gas-phase protolysis Ru(CH3)Cp(CO)2 + HBr → RuCpBr(CO)2 + CH4
functional: PW6B95-D3(BJ)//ωB97X-D3(BJ)
remark: the same calculation in ωB97M-V missed its lab check on transition metals' reaction enthalpies
ΔH$_{r}$(T = 298 K): -131.7 kJ mol⁻¹

CO-precovered Ir(111) (3.9 CO per nm²) with adsorbed HCO, surface cell area 1.03 nm²
functional: RPBE//rev-vdW-DF2
remark: the same calculation in rev-vdW-DF2 missed its lab check on clean surfaces
ΔE$_{f}$ (vs. CH$_{4}$(g), H$_{2}$O(g), H$_{2}$(g)): 2.11 eV
change in adsorption energy relative to the clean surface (positive = weaker binding): 0.32 eV

bare cubic TaN(100), distorted, surface Ta atom (bonded to 5 N, and to C of the adsorbate; 0.6 Å below the adsorbate-free surface's top heavy atom; one of 2 alike) beside reacted CF2 (split into C (on N and Ta) and 2 × F (on Ta)), coverage 0.65 per nm²
functional: r2SCAN+rVV10
remark: the thin slab distorts; the surface is metastable, as it has a lower form; other products may be lower
smallest bond length d(Ta–N): 2.05 angstrom
maximum Ta–N bond length: 2.30 angstrom
Ta(surface)-C(adsorbate) bond distance: 2.35 angstrom

clean (111) surface of bixbyite Y$_{2}$O$_{3}$, ligand transfer O* + MoF6 → O-MoF5* + F*, which hands F to a top Y atom (originally bonded to 5 O), 1.94 nm² surface cell
functional: r2SCAN+rVV10
remark: not checked against measurements; a higher saddle may lie on the way; the barrier may be largely the molecule's release from another site
E(TS) − E(adsorbed state): 0.62 eV
energy of the TS referenced to the separated reactants: -2.70 eV

2×1-reconstructed Ge(100) slab with both atoms of every dimer singly H-terminated, O atom (in Cl2MoO2; bonded to Mo) of reacted MoO2Cl2 (inserted into a surface Ge-Ge bond), adsorbate coverage of 0.78 per nm²
functional: r2SCAN on r2SCAN+rVV10 geometries
remark: other products may be lower; less sure, as electrons probably drifted into a level that the hole pulls down
Bader charge of O with the core hole (hole charge included): -0.51 e
screening electrons gained by the adsorbate with the core hole (Bader count, which overstates charge transfer): 0.52

hydroxylated α-cristobalite SiO$_{2}$(101) (4.9 OH/nm², as single silanols) with 0.6 HF/nm² added, recoil ejection of SiF from the surface, single trajectory, recoil energy 27.94 eV, whole SiF group kicked along the outward surface normal, 3 Si–O bonds to the surface, group's Si atom 3.13 Å below the topmost atom, 1.63 nm² cell, 0 K
functional: r2SCAN molecular dynamics
potential energy change at 52.11 fs: 18.79 eV
potential energy change at 64.11 fs: 19.51 eV
potential energy change at 79.04 fs: 21.61 eV
potential energy change at 93.93 fs: 23.13 eV
potential energy change at 111.93 fs: 21.22 eV

Si/Ti-terminated Ti$_{5}$Si$_{3}$(0001) with F in a subsurface interstitial position, least strongly bound atom of the F adlayer (4.2 nm⁻², 2 per cell), lowest-energy site at a depth of up to 2.15 Å, other adatoms remaining on the surface
functional: rev-vdW-DF2
remark: run without spin, though it may be magnetic
Δz of F from the topmost clean-surface atoms (positive outward): -1.43 angstrom
shortest F–Ti distance: 2.25 angstrom
d_F–F (F atom to closest F): 2.45 angstrom
shortest distance from this fluorine atom to another fluorine atom of the layer: 2.45 angstrom
Bader net atomic charge Q(F): -0.86 e

amorphous Ga-Zn oxide (Ga:Zn = 1:2), Ga atom (bonded to 4 O at 1.80 to 1.88 Å), defect-free, quenched sample 6
functional: r2SCAN with semicore states
remark: such values missed their lab check; a learned potential made the glass; the sign means little, as η is near 1
quadrupole interaction constant C_Q of the ⁷¹Ga nucleus: -12.9 MHz